Simulation summary

With MACE-MPA-0 (machine-learned potential), we obtain for ordered Mg<sub>0.5</sub>Cd<sub>0.5</sub>Se [No. 115] an elastic constant C44 of 22.30 GPa, a Poisson's ratio (Hill average) of 0.339, a longitudinal speed of sound in a polycrystal of 3.839 km/s, a transverse speed of sound in a polycrystal of 1.893 km/s and an elastic Debye temperature of 206.8 K. Calculations on Hf2PtNiSi2 [R3m] with PBEsol yield an elastic constant C44 of 77.10 GPa, a Poisson's ratio (Hill average) of 0.300, a longitudinal speed of sound in a polycrystal of 5.038 km/s, a transverse speed of sound in a polycrystal of 2.692 km/s and an elastic Debye temperature of 347.5 K. With MACE-MPA-0 (machine-learned potential), we obtain for Hg2SnGeP4 [I-4] an elastic constant C44 of 26.40 GPa, a Poisson's ratio (Hill average) of 0.348, a longitudinal speed of sound in a polycrystal of 3.966 km/s, a transverse speed of sound in a polycrystal of 1.913 km/s and an elastic Debye temperature of 220.7 K. Calculations on Mo<sub>2</sub>In<sub>2</sub>C [No. 194] with PET-OMAD-S (machine-learned potential) yield an elastic constant C44 of 27.17 GPa, a Poisson's ratio (Hill average) of 0.339, a longitudinal speed of sound in a polycrystal of 4.652 km/s, a transverse speed of sound in a polycrystal of 2.298 km/s and an elastic Debye temperature of 302.9 K. Calculations on IrCoZn2 [P4/mmm] with MACE-MPA-0 (machine-learned potential) (remark: doubtful: it relaxed to a cell whose proportions differ from the given one's by over 8%) yield an elastic constant C44 of 108.2 GPa, a Poisson's ratio (Hill average) of 0.316, a longitudinal speed of sound in a polycrystal of 4.635 km/s, a transverse speed of sound in a polycrystal of 2.402 km/s and an elastic Debye temperature of 339.5 K. Calculations on V<sub>5</sub>RhAl<sub>2</sub> [No. 115] with MACE-MPA-0 (machine-learned potential) yield an elastic constant C44 of 47.84 GPa, a Poisson's ratio (Hill average) of 0.312, a longitudinal speed of sound in a polycrystal of 6.023 km/s, a transverse speed of sound in a polycrystal of 3.146 km/s and an elastic Debye temperature of 437.1 K. Calculations on Mg3MoO6 [R3] with MACE-MPA-0 (machine-learned potential) yield an elastic constant C44 of 60.56 GPa, a Poisson's ratio (Hill average) of 0.286, a longitudinal speed of sound in a polycrystal of 7.500 km/s, a transverse speed of sound in a polycrystal of 4.106 km/s and an elastic Debye temperature of 613.5 K. Calculations on FeIrPdMn [I-4m2] with PET-OMat-S (machine-learned potential) yield an elastic constant C44 of 102.9 GPa, a Poisson's ratio (Hill average) of 0.202, a longitudinal speed of sound in a polycrystal of 4.030 km/s, a transverse speed of sound in a polycrystal of 2.462 km/s and an elastic Debye temperature of 337.9 K. With PET-OMat-S (machine-learned potential), we obtain for CdGeS<sub>2</sub> [No. 123] (constrained to the MgGeS<sub>2</sub> lattice) an elastic constant C44 of 25.30 GPa, a Poisson's ratio (Hill average) of 0.310, a longitudinal speed of sound in a polycrystal of 5.156 km/s, a transverse speed of sound in a polycrystal of 2.706 km/s and an elastic Debye temperature of 337.4 K. Calculations on ordered TaW<sub>0.2</sub>Mo<sub>0.8</sub> [No. 123] with EAM (force field) yield an elastic constant C44 of 102.6 GPa, a Poisson's ratio (Hill average) of 0.322, a longitudinal speed of sound in a polycrystal of 4.836 km/s, a transverse speed of sound in a polycrystal of 2.479 km/s and an elastic Debye temperature of 323.2 K. Calculations on BaMgSi [No. 194] with MACE-MPA-0 (machine-learned potential) yield an elastic constant C44 of 24.43 GPa, a Poisson's ratio (Hill average) of 0.269, a longitudinal speed of sound in a polycrystal of 4.233 km/s, a transverse speed of sound in a polycrystal of 2.380 km/s and an elastic Debye temperature of 254.4 K. Calculations on Sr<sub>4</sub>IrAg<sub>3</sub> [No. 166] with PET-OMat-S (machine-learned potential) yield an elastic constant C44 of 16.19 GPa, a Poisson's ratio (Hill average) of 0.297, a longitudinal speed of sound in a polycrystal of 3.029 km/s, a transverse speed of sound in a polycrystal of 1.629 km/s and an elastic Debye temperature of 177.6 K. Calculations on Zr<sub>2</sub>GeC MAX phase [No. 194] with PET-OMat-S (machine-learned potential) yield an elastic constant C44 of 97.57 GPa, a Poisson's ratio (Hill average) of 0.248, a longitudinal speed of sound in a polycrystal of 6.077 km/s, a transverse speed of sound in a polycrystal of 3.519 km/s and an elastic Debye temperature of 455.5 K. Calculations on Li2CdGeS4 [I-42m] with PET-MAD-S 1.6 (machine-learned potential) yield an elastic constant C44 of 24.61 GPa, a Poisson's ratio (Hill average) of 0.306, a longitudinal speed of sound in a polycrystal of 4.667 km/s, a transverse speed of sound in a polycrystal of 2.465 km/s and an elastic Debye temperature of 296.7 K. Calculations on CrPt4CoP [P4/mmm] with PET-OMat-S (machine-learned potential) yield an elastic constant C44 of 62.91 GPa, a Poisson's ratio (Hill average) of 0.319, a longitudinal speed of sound in a polycrystal of 4.390 km/s, a transverse speed of sound in a polycrystal of 2.261 km/s and an elastic Debye temperature of 308.1 K. Calculations on IrGe<sub>2</sub> [No. 225] with BLYP yield an elastic constant C44 of 23.94 GPa, a Poisson's ratio (Hill average) of 0.402, a longitudinal speed of sound in a polycrystal of 3.818 km/s, a transverse speed of sound in a polycrystal of 1.546 km/s and an elastic Debye temperature of 195.2 K. Calculations on InGa3As3Sb [P3m1] with BEEF-vdW yield an elastic constant C44 of 24.42 GPa, a Poisson's ratio (Hill average) of 0.254, a Vickers hardness (empirical estimate) of 4.322 GPa, a longitudinal speed of sound in a polycrystal of 4.125 km/s, a transverse speed of sound in a polycrystal of 2.369 km/s and an elastic Debye temperature of 260.2 K. Calculations on NbZn<sub>2</sub>Al [No. 123] with PET-MAD-S 1.6 (machine-learned potential) yield an elastic constant C44 of 105.3 GPa, a Poisson's ratio (Hill average) of 0.256, a longitudinal speed of sound in a polycrystal of 5.703 km/s, a transverse speed of sound in a polycrystal of 3.266 km/s and an elastic Debye temperature of 438.4 K. With SevenNet-0 (machine-learned potential), we obtain for Sn2SiGe2 [R3m] an elastic constant C44 of 11.30 GPa, a Poisson's ratio (Hill average) of 0.382, a Vickers hardness (empirical estimate) of 1.710 GPa, a longitudinal speed of sound in a polycrystal of 3.478 km/s, a transverse speed of sound in a polycrystal of 1.518 km/s and an elastic Debye temperature of 168.5 K. With PET-OMat-S (machine-learned potential), we obtain for SnNiIn<sub>2</sub> [No. 156] an elastic constant C44 of 6.51 GPa and a Poisson's ratio (Hill average) of 0.465. With vdW-DF, we obtain for LaMn<sub>2</sub> [No. 227] (remark: not the ground state) an elastic constant C44 of 16.08 GPa, a largest spin moment on one atom of 3.163 μB, a Poisson's ratio (Hill average) of 0.296, a longitudinal speed of sound in a polycrystal of 2.949 km/s, a transverse speed of sound in a polycrystal of 1.587 km/s and an elastic Debye temperature of 192.2 K. Calculations on ordered Co<sub>3</sub>PtSi<sub>0.5</sub>Ge<sub>1.5</sub> [No. 156] with PET-OMat-S (machine-learned potential) yield an elastic constant C44 of 38.45 GPa, a Poisson's ratio (Hill average) of 0.411, a longitudinal speed of sound in a polycrystal of 4.258 km/s, a transverse speed of sound in a polycrystal of 1.657 km/s and an elastic Debye temperature of 239.5 K. With PET-OMAD-S (machine-learned potential), we obtain for Sc<sub>4</sub>ZrN<sub>5</sub> [No. 87] (constrained to the Y<sub>4</sub>ZrN<sub>5</sub> lattice) an elastic constant C44 of 145.2 GPa, a Poisson's ratio (Hill average) of 0.156, a longitudinal speed of sound in a polycrystal of 7.500 km/s, a transverse speed of sound in a polycrystal of 4.787 km/s and an elastic Debye temperature of 655.8 K. With PET-OMat-S (machine-learned potential), we obtain for NiCu<sub>2</sub>Sn<sub>4</sub> [No. 166] an elastic constant C44 of 30.91 GPa, a Poisson's ratio (Hill average) of 0.348, a longitudinal speed of sound in a polycrystal of 3.811 km/s, a transverse speed of sound in a polycrystal of 1.840 km/s and an elastic Debye temperature of 227.1 K. With PET-OMat-S (machine-learned potential), we obtain for Fe<sub>5</sub>PtZnNi<sub>3</sub> [No. 99] an elastic constant C44 of 112.8 GPa, a Poisson's ratio (Hill average) of 0.266, a longitudinal speed of sound in a polycrystal of 5.192 km/s, a transverse speed of sound in a polycrystal of 2.932 km/s and an elastic Debye temperature of 422.7 K. Calculations on SrTiSb2 [R-3m] with PET-OMAD-S (machine-learned potential) yield an elastic constant C44 of 45.74 GPa, a Poisson's ratio (Hill average) of 0.276, a longitudinal speed of sound in a polycrystal of 4.027 km/s, a transverse speed of sound in a polycrystal of 2.241 km/s and an elastic Debye temperature of 246.9 K. Calculations on CrMo3C2N2 [P-6m2] with MACE-MPA-0 (machine-learned potential) yield an elastic constant C44 of 132.0 GPa, a Poisson's ratio (Hill average) of 0.329, a longitudinal speed of sound in a polycrystal of 8.402 km/s, a transverse speed of sound in a polycrystal of 4.244 km/s and an elastic Debye temperature of 661.6 K. With PET-OMat-S (machine-learned potential), we obtain for IrPt<sub>4</sub>Ag<sub>3</sub> [No. 156] an elastic constant C44 of 27.26 GPa, a Poisson's ratio (Hill average) of 0.381, a longitudinal speed of sound in a polycrystal of 3.724 km/s, a transverse speed of sound in a polycrystal of 1.631 km/s and an elastic Debye temperature of 217.1 K. Calculations on Ni2CoAl3 [P3m1] with MACE-MPA-0 (machine-learned potential) yield an elastic constant C44 of 54.18 GPa, a Poisson's ratio (Hill average) of 0.329, a longitudinal speed of sound in a polycrystal of 6.090 km/s, a transverse speed of sound in a polycrystal of 3.073 km/s and an elastic Debye temperature of 438.6 K. With PBEsol, we obtain for Hf<sub>2</sub>ZrCo<sub>3</sub> [No. 123] an elastic constant C44 of 48.88 GPa, a Poisson's ratio (Hill average) of 0.370, a longitudinal speed of sound in a polycrystal of 4.324 km/s, a transverse speed of sound in a polycrystal of 1.967 km/s and an elastic Debye temperature of 266.3 K. Calculations on Sc<sub>5</sub>AgAu<sub>4</sub> [No. 123] with PET-OMat-S (machine-learned potential) yield an elastic constant C44 of 43.19 GPa, a Poisson's ratio (Hill average) of 0.380, a longitudinal speed of sound in a polycrystal of 3.695 km/s, a transverse speed of sound in a polycrystal of 1.625 km/s and an elastic Debye temperature of 201.8 K. With PET-OMAD-S (machine-learned potential), we obtain for Ca<sub>5</sub>Ag<sub>4</sub>Al [No. 123] an elastic constant C44 of 27.11 GPa, a Poisson's ratio (Hill average) of 0.287, a longitudinal speed of sound in a polycrystal of 3.855 km/s, a transverse speed of sound in a polycrystal of 2.108 km/s and an elastic Debye temperature of 241.7 K.